formula, symmetry, case, theory, result
SnZnTe2, R3m, -, HSE06@PBE, calculated electronic band gap 0.2 eV
trigonal Al2Ga3InN6, P3m1, "Hg on the Al site (site 1 of 2), 1 in 6", GGA-PBEsol, "lattice parameter a 3.237 Å; c 15.84 Å; doped-site bond distance d_avg, averaged over the 4 nearest neighbours 2.262 Å; atomic volume change ΔΩ/Ω_0 2.341 %"